First-principles data

LAK on r2SCAN geometries run on amorphous indium gallium zinc oxide with an atomic ratio of In:Ga:Zn = 1:1:4, O atom (of a hydroxyl; neighbours Ga at 1.92 Å (which has 4 O), Zn at 2.11 Å (5 O), Zn at 2.19 Å (4 O); H at 0.987 Å; 0.99 Å from the defect) at interstitial H (charge -1; as a hydroxyl; nearest metals Ga at 2.5 Å, Zn at 2.6 Å, Zn at 2.6 Å, Zn at 2.9 Å and Ga at 2.9 Å) (remark: such values missed their lab check; a learned potential made the glass; it may ionize in a larger cell; metals trap two of the electrons, and in HSE06 such forms are almost never as stable as charge +1) finished: quadrupole coupling C_Q of ¹⁷O = -5.28 MHz, field-gradient asymmetry η = 0.66